Computed values

We ran HSE06 on r2SCAN geometries on an O atom (bonded to 1 In, 1 Ga and 1 Zn; 2.81 Å from the defect) at interstitial H (charge -1; as H on metal; nearest metals Ga at 1.6 Å, In at 2.2 Å, Zn at 2.5 Å, In at 3.4 Å and Ga at 3.5 Å) in amorphous In-Ga-Zn oxide (In:Ga:Zn = 1:1:4) (remark: such values missed their lab check; a learned potential made the glass; usually not the lowest form at this charge; includes a lasting rearrangement of the glass) and found that its electric quadrupole coupling constant C_Q of the O-17 nucleus is 4.31 MHz.
We ran r2SCAN on an O atom (bonded to 1 In, 1 Ga and 2 Zn; to 1 In, 1 Ga and 1 Zn without the defect; 3.95 Å from the defect) at an O vacancy (charge +2; the missing O was bonded to 1 In and 3 Zn; nearest metals Zn at 2.1 Å, In at 2.2 Å, Zn at 2.7 Å, Zn at 2.8 Å and Ga at 3.3 Å) in reduced-density amorphous InGaZnO4 (ρ = 5.53 g cm⁻³) (remark: such values missed their lab check; a learned potential made the glass) and found that its electric quadrupole coupling constant C_Q of the O-17 nucleus is -2.66 MHz and its quadrupolar asymmetry parameter ηQ is 0.47.
We ran r2SCAN on an O atom (bonded to 3 In; to 4 In without the defect; 2.78 Å from the defect) at an O vacancy holding one H (charge +1; as H on metal; the missing O was bonded to 2 In and 2 Zn; nearest metals Zn at 1.8 Å, Zn at 2.3 Å, In at 2.5 Å, In at 2.6 Å and Zn at 2.8 Å) in In-Zn-O in the amorphous phase (In:Zn at. ratio 1:3) (remark: such values missed their lab check; a learned potential made the glass) and found that its electric quadrupole coupling constant C_Q of the O-17 nucleus is 4.19 MHz and its quadrupolar asymmetry parameter ηQ is 0.89.
When an O atom (bonded to 4 In at 2.10 to 2.35 Å) in amorphous In-Zn oxide (In:Zn = 5:1) (defect-free, quenched sample 1) is calculated with LAK on r2SCAN geometries (remark: such values missed their lab check; a learned potential made the glass), the electric quadrupole coupling constant C_Q of the O-17 nucleus is -2.90 MHz.
We ran r2SCAN on an O atom (bonded to 3 In and 1 Ga at 1.97 to 2.25 Å) in a-InGaZnO (In:Ga:Zn = 2:2:1) (quenched structure 8, no defects) (remark: such values missed their lab check; a learned potential made the glass) and found that its electric quadrupole coupling constant C_Q of the O-17 nucleus is 1.12 MHz and its quadrupolar asymmetry parameter ηQ is 0.72.
We ran r2SCAN on an O atom (bonded to 1 In, 1 Ga and 1 Zn at 1.83 to 2.19 Å) in a-InGaZnO (In:Ga:Zn = 4:2:3) (quenched structure 5, no defects) (remark: such values missed their lab check; a learned potential made the glass) and found that its electric quadrupole coupling constant C_Q of the O-17 nucleus is 4.68 MHz and its quadrupolar asymmetry parameter ηQ is 0.65.
We ran HSE06 on r2SCAN geometries on an O atom (bonded to 4 In at 2.15 to 2.35 Å) (the lower in coupling of 2 such) in amorphous In2O3 (defect-free, quenched sample 1) (remark: such values missed their lab check; a learned potential made the glass) and found that its electric quadrupole coupling constant C_Q of the O-17 nucleus is 2.20 MHz.
When an O atom (bonded to 1 Ga and 2 Zn at 1.81 to 2.00 Å) in amorphous In-Ga-Zn oxide (In:Ga:Zn = 1:1:2) (defect-free, quenched sample 3) is calculated with HSE06 on r2SCAN geometries (remark: such values missed their lab check; a learned potential made the glass), the electric quadrupole coupling constant C_Q of the O-17 nucleus is 4.36 MHz.
We ran r2SCAN on an O atom (bonded to 3 In at 2.01 to 2.14 Å) in amorphous In-Ga-Zn oxide (In:Ga:Zn = 4:1:1) (defect-free, quenched sample 3) (remark: such values missed their lab check; a learned potential made the glass) and found that its electric quadrupole coupling constant C_Q of the O-17 nucleus is 5.43 MHz and its quadrupolar asymmetry parameter ηQ is 0.65.
We ran r2SCAN on an O atom (bonded to 2 In, 1 Ga and 1 Zn; 3.55 Å from the defect) at an O vacancy (charge +2; the missing O was bonded to 2 In, 1 Ga and 1 Zn; nearest metals Zn at 2.1 Å, In at 2.4 Å, Ga at 2.5 Å, In at 2.7 Å and Zn at 3.3 Å) in amorphous In-Ga-Zn oxide (In:Ga:Zn = 3:1:1) (remark: such values missed their lab check; a learned potential made the glass; includes a lasting rearrangement of the glass) and found that its electric quadrupole coupling constant C_Q of the O-17 nucleus is -1.80 MHz and its quadrupolar asymmetry parameter ηQ is 0.69.
When an O atom (bonded to 3 Ga; 2.81 Å from the defect) (the lower in coupling of 2 such) at interstitial H (charge -1; as H on metal; nearest metals Ga at 1.6 Å, Ga at 2.2 Å, Ga at 2.5 Å, Ga at 2.6 Å and Ga at 3.2 Å) in glassy Ga2O3 is calculated with LAK on r2SCAN geometries (remark: such values missed their lab check; a learned potential made the glass; usually not the lowest form at this charge; includes a lasting rearrangement of the glass), the electric quadrupole coupling constant C_Q of the O-17 nucleus is 5.26 MHz.
When an O atom (bonded to 3 In and 1 Ga; 2.95 Å from the defect) at interstitial H (charge -1; as H on metal; nearest metals Ga at 1.7 Å, In at 2.0 Å, Ga at 2.7 Å, In at 3.3 Å and In at 3.3 Å) in In-Ga-O in the amorphous phase (In:Ga at. ratio 1:1) is calculated with HSE06 on r2SCAN geometries (remark: such values missed their lab check; a learned potential made the glass; usually not the lowest form at this charge), the electric quadrupole coupling constant C_Q of the O-17 nucleus is 2.06 MHz.
We ran r2SCAN on an O atom (bonded to 4 In; 3.04 Å from the defect) at an O vacancy holding two H (charge +2; as one H on metal and a hydroxyl; the missing O was bonded to 3 In; nearest metals In at 1.8 Å, In at 2.2 Å, In at 2.3 Å, In at 3.7 Å and In at 3.7 Å) in In-Ga-O in the amorphous phase (In:Ga at. ratio 3:1) (remark: such values missed their lab check; a learned potential made the glass) and found that its electric quadrupole coupling constant C_Q of the O-17 nucleus is 0.21 MHz and its quadrupolar asymmetry parameter ηQ is 0.75.
We ran r2SCAN on an O atom (bonded to 3 In and 1 Zn; 3.38 Å from the defect) at interstitial H (charge -1; as a hydroxyl; nearest metals In at 2.5 Å, Zn at 2.6 Å, In at 2.7 Å, In at 2.9 Å and In at 2.9 Å) in In-Zn-O in the amorphous phase (In:Zn at. ratio 2:1) (remark: such values missed their lab check; a learned potential made the glass; it may ionize in a larger cell; metals trap two of the electrons, and in HSE06 such forms are almost never as stable as charge +1; includes a lasting rearrangement of the glass) and found that its electric quadrupole coupling constant C_Q of the O-17 nucleus is 3.92 MHz and its quadrupolar asymmetry parameter ηQ is 0.12.
We ran HSE06 on r2SCAN geometries on an O atom (bonded to 1 Ga and 2 Zn; 3.64 Å from the defect) at an O vacancy holding one H (charge -1; as H on metal; the missing O was bonded to 2 Ga and 1 Zn; nearest metals Ga at 1.7 Å, Zn at 1.8 Å, Ga at 2.5 Å, Zn at 3.1 Å and Zn at 3.3 Å) in Ga-Zn-O in the amorphous phase (Ga:Zn at. ratio 1:5) (remark: such values missed their lab check; a learned potential made the glass; metals trap two of the electrons, and in HSE06 such forms are almost never as stable as charge +1) and found that its electric quadrupole coupling constant C_Q of the O-17 nucleus is 4.79 MHz.
We ran r2SCAN on an O atom (bonded to 1 In, 1 Ga and 2 Zn; 2.90 Å from the defect) (the higher in coupling of 2 such) at an O vacancy (charge 0; the missing O was bonded to 1 In, 1 Ga and 1 Zn; nearest metals Ga at 1.5 Å, Zn at 1.6 Å, In at 2.2 Å, Zn at 3.3 Å and Zn at 3.4 Å) in a-InGaZnO (In:Ga:Zn = 2:1:2) (remark: such values missed their lab check; a learned potential made the glass) and found that its electric quadrupole coupling constant C_Q of the O-17 nucleus is 3.05 MHz and its quadrupolar asymmetry parameter ηQ is 0.75.
When an O atom (bonded to 1 In, 1 Ga and 1 Zn; 2.15 Å from the defect) at an O vacancy (charge +2; the missing O was bonded to 3 Ga; nearest metals Ga at 1.7 Å, Ga at 1.9 Å, Zn at 3.1 Å, Zn at 3.3 Å and Ga at 3.4 Å) in amorphous In-Ga-Zn oxide (In:Ga:Zn = 1:3:2) is calculated with r2SCAN (remark: such values missed their lab check; a learned potential made the glass; includes a lasting rearrangement of the glass; the sign means little, as η is near 1), the electric quadrupole coupling constant C_Q of the O-17 nucleus is 5.22 MHz and the quadrupolar asymmetry parameter ηQ is 0.92.
We ran HSE06 on r2SCAN geometries on an O atom (bonded to 3 In and 1 Zn; 3.70 Å from the defect) at interstitial H (charge -1; as a hydroxyl; nearest metals In at 2.5 Å, In at 2.6 Å, Zn at 2.6 Å, Zn at 2.7 Å and In at 2.9 Å) in a-InGaZnO (In:Ga:Zn = 5:1:6) (remark: such values missed their lab check; a learned potential made the glass; it may ionize in a larger cell; metals trap two of the electrons, and in HSE06 such forms are almost never as stable as charge +1; includes a lasting rearrangement of the glass) and found that its electric quadrupole coupling constant C_Q of the O-17 nucleus is 2.52 MHz.
We ran LAK on r2SCAN geometries on an O atom (bonded to 3 In and 1 Ga; 2.75 Å from the defect) at an O vacancy holding two H (charge 0; as two H on metals; the missing O was bonded to 2 In, 1 Ga and 1 Zn; nearest metals In at 2.1 Å, In at 2.1 Å, Ga at 2.3 Å, Zn at 2.8 Å and Ga at 3.3 Å) in a-InGaZnO (In:Ga:Zn = 3:1:2) (remark: such values missed their lab check; a learned potential made the glass; includes a lasting rearrangement of the glass) and found that its electric quadrupole coupling constant C_Q of the O-17 nucleus is -2.95 MHz.
We ran HSE06 on r2SCAN geometries on an O atom (neighbours Ga at 1.81 Å (which has 4 O), In at 2.18 Å (7 O), In at 2.21 Å (6 O), In at 2.63 Å (5 O); 2.59 Å from the defect) at interstitial H (charge -1; as H on metal; nearest metals In at 1.9 Å, In at 2.0 Å, Ga at 2.8 Å, Ga at 3.0 Å and In at 3.1 Å) in a-InGaZnO (In:Ga:Zn = 10:1:1) (remark: such values missed their lab check; a learned potential made the glass; usually not the lowest form at this charge) and found that its electric quadrupole coupling constant C_Q of the O-17 nucleus is 3.69 MHz and its quadrupolar asymmetry parameter ηQ is 0.44.
We ran LAK on r2SCAN geometries on an O atom (bonded to 2 Ga and 1 Zn; to 2 Ga and 2 Zn without the defect; 2.52 Å from the defect) at interstitial H (charge +1; as a hydroxyl; nearest metals Ga at 2.5 Å, Ga at 2.5 Å, Zn at 2.5 Å, Zn at 2.5 Å and Ga at 2.6 Å) in Ga-Zn-O in the amorphous phase (Ga:Zn at. ratio 5:1) (remark: such values missed their lab check; a learned potential made the glass; includes a lasting rearrangement of the glass) and found that its electric quadrupole coupling constant C_Q of the O-17 nucleus is 4.94 MHz.
We ran LAK on r2SCAN geometries on an O atom (bonded to 3 Ga; 2.56 Å from the defect) at interstitial H (charge +1; as a hydroxyl; nearest metals In at 2.7 Å, Ga at 2.9 Å, In at 2.9 Å, Ga at 3.2 Å and Ga at 3.3 Å) in a-InGaZnO (In:Ga:Zn = 1:2:1) (remark: such values missed their lab check; a learned potential made the glass; includes a lasting rearrangement of the glass) and found that its electric quadrupole coupling constant C_Q of the O-17 nucleus is 5.00 MHz.
We ran r2SCAN on an O atom (bonded to 1 Ga and 2 Zn; 2.96 Å from the defect) at an O vacancy (charge 0; the missing O was bonded to 2 Ga and 2 Zn; nearest metals Ga at 1.4 Å, Ga at 1.6 Å, Zn at 2.1 Å, Zn at 2.5 Å and Zn at 3.3 Å) in a-InGaZnO (In:Ga:Zn = 1:3:6) (remark: such values missed their lab check; a learned potential made the glass) and found that its electric quadrupole coupling constant C_Q of the O-17 nucleus is 4.75 MHz and its quadrupolar asymmetry parameter ηQ is 0.65.